Calculated properties

Compound, Symmetry, Method, Density of states within about 0.4 eV of the Fermi level [states/eV per atom], Spin polarisation near the Fermi level [%], Largest spin moment on one atom [μB]
Co8Ge, I4/mmm, r2SCAN+rVV10, 0.781, -64.12, 1.864